Computed values

Within DFT (r2SCAN), the (110) surface of NbW4 (space group C2/m) (4.2 Å film) is found to have a mean density of states in a window of roughly ±0.2 eV centred on E$_F$ of 0.895 states/eV per atom.

Within DFT (r2SCAN), Sn replacing Pb in MgPbF$_6$ (space group R$\bar{3}$) (1 out of 4) is found to have an energy of substitution of -3.25 eV.